Computed values

Crystal, System, Method, Remark, ⁷⁵As isotropic hfcc [MHz], ⁷⁵As anisotropic hyperfine constant b (A∥ = a + 2b) [MHz]
GaAs, "V_As–Sn_Ga, charge +1, spin 1/2, about Cs symmetry, nucleus: As with 4 Ga at 2.44 to 2.50 Å, 2.5 Å from the atom with the most spin", r²SCAN on HSE06 geometries, this charge is never the stable one; the isotropic part lacks core polarization; in a test radical the isotropic part was over 25% off the all-electron value, 124, 14.1